Crystal  Space group  Functional  Result
WCo₂Cu  P3m1  MACE-MPA-0 (machine-learned potential)  elastic constant C44 56.17 GPa; Poisson's ratio (Hill average) 0.347; longitudinal speed of sound in a polycrystal 4.721 km/s; transverse speed of sound in a polycrystal 2.285 km/s; elastic Debye temperature 327.7 K
MgGeN2  P3m1  PET-OMat-S+D3(BJ) (machine-learned potential)  elastic constant C44 57.58 GPa
YHfCu₂Si₄  P4mm  PET-MAD-S 1.6 (machine-learned potential)  elastic constant C44 96.95 GPa
In4GaSc3N8  P3m1  PET-OMAD-S (machine-learned potential)  elastic constant C44 47.12 GPa; Poisson's ratio (Hill average) 0.340; longitudinal speed of sound in a polycrystal 6.123 km/s; transverse speed of sound in a polycrystal 3.014 km/s; elastic Debye temperature 413.6 K